DFT results

## amorphous WO3 with 4.1 OH/nm² (model of the native oxide on W), reaction O-H* + RuO4 → O-RuO3(OH)*, 1.46 nm² surface unit cell
r²SCAN+rVV10 results
remark: one patch of a glass that a learned potential made
dTS(H–O) of the bond formed in the reaction: 1.09 Å
dTS(Ru–O) of the bond formed in the reaction: 2.43 Å
O–H separation at the saddle point for the bond that breaks: 1.38 Å
minimum possible magnitude of the transition state's imaginary frequency: 573 cm^-1

## Cu2O(100) with 5.6 bridging OH/nm² (model of native copper oxide), reaction Ru(cymene)(chd) → C16H21Ru* + H* (by C-H scission; Ru(cymene)(chd) = (1,3-cyclohexadiene)(p-cymene)ruthenium), 1.43 nm² surface unit cell
r²SCAN+rVV10 results
dTS(H–O) of the bond formed in the reaction: 1.26 Å
dTS(C–Cu) of the bond formed in the reaction: 1.94 Å
C–H separation at the saddle point for the bond that breaks: 1.42 Å
minimum possible magnitude of the transition state's imaginary frequency: 1107 cm^-1

## a-Al2O3 with an OH site density of 7.2 sites/nm², reaction C2H3O2* + H* → AcOH at a full inhibitor layer of acetic acid (bound by AcOH + OH* → C2H3O2* + H2O; 5.4 per nm²), 1.11 nm² surface unit cell
r²SCAN+rVV10 results
remark: an unconfirmed saddle; one patch of a glass that a learned potential made; the slab has a lower form
dTS(H–O) of the bond formed in the reaction: 1.03 Å
O–H separation at the saddle point for the bond that breaks: 1.70 Å
O-Al interatomic distance at the TS geometry (shorter of two bonds broken in the reaction): 1.90 Å
oxygen–aluminum distance in the transition state for the longer of the two such bonds broken in the reaction: 2.11 Å
minimum possible magnitude of the transition state's imaginary frequency: 168 cm^-1

## AlN(0001), with NH2 on three in four of the top Al atoms and NH3 on the rest, reaction N-H* + Ru(acac)3 → N-Ru(acac)2* + Hacac (Ru(acac)3 = tris(acetylacetonato)ruthenium), 1.00 nm² cell
r²SCAN+rVV10 results
remark: crowded by its periodic images; the polar slab has an unscreened field
dTS(H–O) of the bond formed in the reaction: 1.05 Å
dTS(Ru–N) of the bond formed in the reaction: 2.05 Å
N–H separation at the saddle point for the bond that breaks: 1.66 Å
Ru-O interatomic distance at the TS geometry (shorter of two bonds broken in the reaction): 2.15 Å
ruthenium–oxygen distance in the transition state for the longer of the two such bonds broken in the reaction: 3.89 Å
minimum possible magnitude of the transition state's imaginary frequency: 51 cm^-1